{"compound": "Ca3MgBi2I2", "space_group": "Cc", "method": "DFT-r2SCAN", "theoretical density [g/cm3]": 4.80, "E_hull (compound itself excluded from the hull) [meV per atom]": 67, "E_coh [eV per atom]": 3.08}
{"compound": "Y3AsS3", "space_group": "I4132", "method": "DFT-r2SCAN", "cell volume per atom [Å³/atom]": 25.8}